Simulation summary

Task: estimate the HSE06 result for Rb₃AgPdO₄ [C2/m].
Answer: computed Eg 1.49 eV

Task: estimate the HSE06 result for CaBi₂SnI₄ [P3̄m1].
Answer: computed Eg 0.68 eV

Q: What does DD-r2SCANH with spin-orbit coupling give for RbI2Br [Pnma]?
A: The computed Eg is 3.26 eV.

Q: What does HSE06 give for KAlAs₂O₇ [P1̄]?
A: The computed Eg is 5.50 eV.

Q: What does HSE06 give for BaSr₂Br₅Cl [Pm]?
A: The computed Eg is 5.05 eV.

Q: What does HSE06 give for LiGeBr₃ [R3c]?
A: The computed Eg is 3.52 eV.

Task: estimate the HSE06 result for HgF2 [P-421m].
Answer: computed Eg 2.79 eV

Q: What does HSE06 give for ScGa2AsO6 [P-3]?
A: The computed Eg is 5.05 eV.